First-principles data

- monoclinic Cs₃F₆K₂Rb [C2/m]: r2SCAN meta-GGA energy separation ΔE to the next valence band 0.00 eV
- Sc2Zn6Ge3 [P-62m]: r2SCAN meta-GGA ε2^inter(0.5 eV) 4.5, ε2^inter(0.75 eV) 24, ε2^inter(1 eV) 28, ε2^inter(1.25 eV) 27, ε2^inter(1.5 eV) 31, ε2^inter(2 eV) 41
- rhombohedral Al₄FeNi₂ [R3̄m]: r2SCAN meta-GGA elastic shear modulus 91.6 GPa, tensile modulus 225 GPa, ν 0.23, density 5.08 g/cc, bulk modulus 139 GPa, universal anisotropy index A^U 0.04
- Ra4AsI5 [Immm]: r2SCAN+rVV10 arsenic 4s occupation number per atom 1.8, band center ε_4s − E_VBM of occupied As states -8.36 eV, arsenic 4p occupation number per atom 5.0, band center ε_4p − E_VBM of occupied As states -0.46 eV, iodine 5p occupation number per atom 5.8, band center ε_5p − E_VBM of occupied I states -3.07 eV
- tetragonal Ga₄MnS₈Zn [P4̄]: r2SCAN meta-GGA single-crystal elastic constant C16 1.7 GPa
- tetragonal Al₂LaPd₂ [I4/mmm]: r2SCAN meta-GGA wavelength of the reflectance dip 400 nm, dip reflectance 36 %
- LaRhAsN [P4/nmm]: r2SCAN meta-GGA ωp 2.21 eV, vF,rms 2.93 ×10⁵ m/s, product of resistivity and mean free path 32.2 ×10⁻¹⁶ Ω m², min. plasma freq. 1.91 eV, max. plasma freq. 2.71 eV, ρλ product along the best axis 21.3 ×10⁻¹⁶ Ω m²
- orthorhombic potassium trifluoroferrate(II) (KFeF₃) [Cmmm]: r2SCAN+U hole effective mass along the c axis 42 m_0
- orthorhombic Al₃Ga₂Mg₂ [Cmmm]: r2SCAN meta-GGA R(450 nm) 84 %, R(550 nm) 85 %, R(633 nm) 83 %, R(650 nm) 84 %
- rhombohedral ScTeZn [R3̄m]: r2SCAN+rVV10 ⟨q_Bader⟩(Zn) -0.60 e, ⟨q_Bader⟩(Sc) 1.59 e, ⟨q_Bader⟩(Te) -0.99 e
- monoclinic BaPdZn₁₁ [C2/m]: r2SCAN meta-GGA ⟨q_Bader⟩(Ba) 1.13 e, ⟨q_Bader⟩(Pd) -0.75 e, ⟨q_Bader⟩(Zn) -0.03 e
- tetragonal CGe₂Sc₄ [I4/mmm]: r2SCAN meta-GGA compression modulus 97 GPa
- orthorhombic NiPPt [Pmn2₁]: r2SCAN meta-GGA ⟨q_Bader⟩(Ni) 0.26 e, ⟨q_Bader⟩(Pt) -0.19 e, ⟨q_Bader⟩(P) -0.07 e
- double perovskite CoIrLa₂O₆: r2SCAN+U lanthanum 5d occupation number per atom 1.1, band center ε_5d − E_VBM of occupied La states -4.23 eV, lanthanum 4f occupation number per atom 0.2, band center ε_4f − E_VBM of occupied La states -3.03 eV, cobalt 3d occupation number per atom 7.1, band center ε_3d − E_VBM of occupied Co states -3.55 eV
- YAg3S3 [R-3]: r2SCAN meta-GGA silver 4d occupation number per atom 9.8, band center ε_4d − E_VBM of occupied Ag states -3.43 eV, yttrium 4d occupation number per atom 1.8, sulfur 3p occupation number per atom 4.9, band center ε_3p − E_VBM of occupied S states -2.73 eV
- orthorhombic BFeO₄Pb [Pnma]: r2SCAN+U electron effective mass for density of states calculations 13 m_0, 300 K effective density of conduction-band states NC 1.2e+21 per cm³, CB1–CB2 separation within the CBM spin channel 0.00 eV, mh* 7.1 m_0, mh* (DOS) 12 m_0, effective valence band density of states (300 K) 1e+21 per cm³
- HfPtGa5 [P4/mmm]: r2SCAN meta-GGA hafnium 5d occupation number per atom 3.3, hafnium 5d band centre (filled states only, Fermi level at zero) -3.32 eV, platinum 5d occupation number per atom 8.9, platinum 5d band centre (filled states only, Fermi level at zero) -4.84 eV, gallium 4s occupation number per atom 1.1, gallium 4s band centre (filled states only, Fermi level at zero) -7.18 eV
- triclinic Mn₃O₁₂Si₃V₂ [P1̄]: r2SCAN+U μ0M 1.07 T
- monoclinic TbCOB (Ca₄TbO(BO₃)₃) [Cm]: r2SCAN meta-GGA effective mass of holes in the b direction 2.4 m_0, mh* at 16° from [101] 2.9 m_0, mh* at 27° from [101̄] 18 m_0
- orthorhombic I₃K₂Na [Immm]: r2SCAN+rVV10 shifted to the HSE06 gap direct-transition absorption onset at α = 1 × 10⁴ cm⁻¹ 4.84 eV, theoretical E_onset − Eg 0.05 eV, direct-transition absorption onset at α = 10 × 10⁴ cm⁻¹ 5.70 eV, coefficient of direct absorption for 589 nm light 0.00 per μm, theoretical maximum power conversion efficiency of a 0.5 μm thick solar cell from direct absorption 0.0 %
- tetragonal La₂Pd₂Sc [P4/mbm]: r2SCAN meta-GGA real part of the dielectric function at 633 nm -1.6, imaginary dielectric function ε2(633 nm) 15
- tetragonal Ca₆InMg [I4/mmm]: r2SCAN meta-GGA ε2^inter(3 eV) 4.8, ε2^inter(5 eV) 2.5
- cubic Cl₆Fr₂LiTl [Fm3̄m]: r2SCAN + spin-orbit coupling hole-band spin splitting 0.00 meV, linear-in-k valence-band spin-splitting parameter 0.00 eV Å, magnitude of the conduction-band spin splitting 0.00 meV, conduction-band spin-splitting coefficient α 0.00 eV Å
- monoclinic CrMnSe₄ [P2/m]: r2SCAN+rVV10 shortest Mn–Se bond length 2.47 angstrom, shortest Cr–Se bond length 2.49 angstrom